Calculated properties

| Formula | Space group | System | Functional | E_vac − E_F [eV] |
|---|---|---|---|---|
| (10-11) hexagonal aluminum boride AlB2 surface | P6/mmm | d_slab = 6.1 Å | HISS | 4.53 |
| (11-20) trigonal intermetallic Pt3Pd2Zn4 surface | P-3m1 | d_slab = 8.5 Å | BLYP | 4.44 |
| InSn3 | I4/mmm | (100) surface, 7.0 Å film | r2SCAN | 3.94 |
| ScTiNi2 | P4/mmm | (110) surface, 6.4 Å film | HSE06 | 3.68 |
| (10-11) rhombohedral intermetallic Nb2V3Mo2 surface | R-3m | d_slab = 3.7 Å | r2SCAN | 3.71 |
| (0001) trigonal intermetallic Fe2Ni7 surface | P-31m | d_slab = 12.0 Å | HSE06 | 4.04 |
| (110) cubic intermetallic NbNiSn surface | F-43m | d_slab = 8.4 Å | optB86b-vdW | 4.83 |
| (10-10) rhombohedral potassium bismuth telluride KBiTe2 surface | R-3m | d_slab = 7.8 Å | LDA | 4.38 |